| formula | system | method | remark | quadrupole coupling C_Q of ¹⁷O [MHz] | field-gradient asymmetry η |
|---|---|---|---|---|---|
| InGaZnO4 in a low-density amorphous state at 5.24 g/cm³ | O atom (bonded to 1 In, 1 Ga and 1 Zn; 3.26 Å from the defect) at an O vacancy (charge 0; the missing O was bonded to 1 In, 1 Ga and 2 Zn; nearest metals Ga at 1.5 Å, In at 1.9 Å, Zn at 2.4 Å, Zn at 2.5 Å and Zn at 3.6 Å) | DFT-r2SCAN | such values missed their lab check; a learned potential made the glass | 4.53 | 0.88 |